Simulation summary

When the (10-11) surface of Sn<sub>4</sub>AuNi<sub>2</sub> [No. 166] (3.6 Å thick film) is calculated with DFT-r2SCAN, the work function is 4.29 eV.

When the (100) surface of Bi<sub>4</sub>Y<sub>5</sub>Te [No. 87] (9.8 Å thick film) is calculated with DFT-HSE06, the work function is 3.48 eV.